First-principles data

Calculations on the (112̄0) rhombohedral Y₃In₂N₅ surface in #166 (3.4 Å film) with GGA-PBE yield a mean distance to the nearest neighbour of 2.153 Å, a distance between the film's outermost nuclei of 1.577 Å and a shortest distance between two atoms of 2.139 Å. Calculations on a 2D slab of TiSnS₄ with HSE yield a calculated band gap of 0.92 eV. With SevenNet-0 (machine-learned potential), we obtain for rhombohedral Ni₂O₃ in #167 a bulk modulus of 132 GPa. With GGA-PBEsol, we obtain for rhombohedral NaLiTaNbO₆ in #146 a transverse speed of sound in a polycrystal of 3.460 km/s and an elastic Debye temperature of 509.5 K. With PET-OMat-S (machine-learned potential), we obtain for the (010) monoclinic CoFe surface in #11 (8.0 Å film) a surface energy of 2.34 J/m². With DFT-LDA, we obtain for a Zn-for-Al substitution in WZ AlAs (25% Zn) a lattice constant a of 3.937 Å, a lattice constant c of 6.615 Å, a mean distance from the doped site to its 4 nearest neighbours of 2.435 Å and a change in volume per atom of -1.259 %. With r²SCAN, we obtain for the (001) C54-TiSi₂ surface (4.2 Å film) a surface energy of 1.91 J/m². With DFT-LDA, we obtain for monoclinic MoTe₂ a density of states within about 0.4 eV of the Fermi level of 0.379 states/eV per atom. With HSE06+D3(BJ), we obtain for the (112̄0) trigonal Cd₂SeTe surface in #156 (4.4 Å film) an ionization potential of 6.16 eV. With GGA-PBE, we obtain for a neutral Sb vacancy (site 1 of 2) in In4PSb3 in Pmm2 (32-atom cell) a mean outward shift of the defect site's first shell of neighbours of -0.162 Å and a largest shift of a host atom of 0.883 Å. Calculations on the (0001) surface of AuAg3 in P63/mmc (9.6 Å film) with PET-OMat-S (machine-learned potential) yield a surface energy of 0.71 J/m². With GGA-PBEsol, we obtain for the (110) B2 BeCo surface (11.0 Å film) a work function of 5.03 eV. Calculations on rhombohedral ScInAlGaO₆ in #146 with MACE-MPA-0 (machine-learned potential) yield a shear modulus (Hill average) of 81.44 GPa, a Young's modulus (Hill average) of 210.1 GPa, an elastic constant C11 of 322.4 GPa, an elastic constant C12 of 150.1 GPa, an elastic constant C13 of 91.23 GPa and an elastic constant C33 of 231.6 GPa. With GGA-PBEsol, we obtain for the (100) orthorhombic CuSbS₂ surface in #62 (6.0 Å film) a mean distance to the nearest neighbour of 2.347 Å, a distance between the film's outermost nuclei of 4.402 Å and a shortest distance between two atoms of 2.185 Å. With GGA-PBE, we obtain for cubic MgTiAgTl in #216 a calculated band gap of 0.00 eV. Calculations on CdHgIn2Al2O8 in Pm with GGA-PBE yield a mean electron mass of 0.18 electron masses.